Simulation summary

Si(C$_{6}$H$_{5}$)(OH)$_{2}$-OSiH$_{3}$ cluster (modelling a low-k film or a silane monolayer) undergoing Si-O bond cleavage by HF$_{2}$⁻ in water, 3 further explicit waters, etchant at 1 mol/L, associative path by PBE0-D3(BJ)/SMD//B3LYP-D4 (remark: this method missed its lab check; in ωB97M-V/SMD it lies below a neighboring minimum, so is no barrier from that side) -> Gibbs free energy of the second transition state (H transfer) relative to the separated reactants at 25 °C 39.9 kJ/mol
Ge-Se bond oxidation in an aqueous medium with Br$_{2}$ as the oxidizing agent (GeSe represented by a GeH$_{2}$(OH)-SeGeH$_{3}$ cluster), 3 further explicit waters, etchant at 1 mol/L, multistep oxidation by ωB97M-V/C-PCM//B3LYP-D4 (remark: this method missed its lab check; no saddle was found, so a constrained structure stands in for it) -> Gibbs energy of the second transition state relative to the separated reactants (Ge-O forms, Ge-Se breaks and Br-Br breaks, 25 °C) 20.2 kJ/mol